Task: estimate the SevenNet-0 (machine-learned potential) result for tetragonal Cd2LaKO4 (space group P4/mmm, no. 123) (+1% axial strain along [100] at fixed cross-section).
Answer: strain-induced change in total energy 0.755 meV atom⁻¹ and tension-positive uniaxial stress 1.432 GPa

Task: estimate the bond-order (force field) result for Cd2SeTe (space group R3m) (+1% biaxial strain in the (0001) plane).
Answer: strain-induced change in total energy 1.657 meV atom⁻¹ and mean biaxial stress (tension positive) 0.834 GPa

Q: What does MACE-MPA-0 (machine-learned potential) give for orthorhombic ordered RbCl0.6Br0.4 (space group Immm, no. 71) ((001) biaxial strain, ε = +0.5%)?
A: The strain-induced change in total energy is 0.125 meV atom⁻¹ and the mean biaxial stress (tension positive) is 0.102 GPa.

Q: What does SevenNet-l3i5 (machine-learned potential) give for CdSnSi2O6 (space group C2/c) (-2.4% biaxial strain in the (001) plane)?
A: The strain-induced change in total energy is 7.716 meV atom⁻¹ and the mean biaxial stress (tension positive) is -4.061 GPa.

Q: What does PBEsol give for monoclinic ordered Mg0.2Zn0.8O (space group Cm, no. 8) (+1% biaxial strain in (100), no Poisson relaxation)?
A: The strain-induced change in total energy is 2.058 meV atom⁻¹ and the mean biaxial stress (tension positive) is 3.057 GPa.

Task: estimate the PET-MAD-S 1.6 (machine-learned potential) result for hexagonal PtRu3 (space group P-6m2, no. 187) (-1.5% biaxial strain in (0001), no Poisson relaxation).
Answer: strain-induced change in total energy 13.06 meV atom⁻¹ and mean biaxial stress (tension positive) -10.43 GPa

Task: estimate the rigid-ion Morse (force field) result for orthorhombic ZnMg5O6 (space group Cmmm, no. 65) ((001) biaxial strain, ε = +1%).
Answer: strain-induced change in total energy 1.847 meV atom⁻¹ and mean biaxial stress (tension positive) 3.047 GPa

Q: What does r²SCAN give for beta-sodium bisulfate (shear strain of +3.6% between the [100] and [010] directions)?
A: The strain-induced change in total energy is 1.152 meV atom⁻¹ and the shear stress σ_s is 0.883 GPa.

Q: What does GFN1-xTB (tight binding) give for trigonal SnGe3Si8 (space group P3m1, no. 156) (uniaxially strained by +1% along [0001])?
A: The strain-induced change in total energy is 0.848 meV atom⁻¹ and the tension-positive uniaxial stress is 1.154 GPa.

Q: What does CHGNet 0.3.0 (machine-learned potential) give for GdAuIn (space group P-62m) (+4.5% shear strain between [11-20] and [0001])?
A: The strain-induced change in total energy is 2.155 meV atom⁻¹ and the shear stress σ_s is 0.639 GPa.

Task: estimate the SevenNet-l3i5 (machine-learned potential) result for Mo2Ni3P (space group P63/mmc) (-1.5% biaxial strain in the (10-10) plane).
Answer: strain-induced change in total energy 7.603 meV atom⁻¹ and mean biaxial stress (tension positive) -6.856 GPa

Q: What does PET-OMat-S (machine-learned potential) give for gallium-II (space group I-43d, no. 220) (uniaxially strained by +1.5% along [110])?
A: The strain-induced change in total energy is -2.026 meV atom⁻¹ and the tension-positive uniaxial stress is -0.441 GPa.